PBEsol run on Hg4Se3S in Amm2, -4.5% strain applied along the [010] axis finished: E(ε) − E(0) = 6.711 meV/atom, axial stress under uniaxial loading (tensile positive) = -1.506 GPa
GFN1-xTB (tight binding) run on Al2GaP3 in Imm2, (001)-plane biaxial strain: +1% finished: E(ε) − E(0) = 1.364 meV/atom, direction-averaged in-plane stress σ_ip (positive for tension) = 1.000 GPa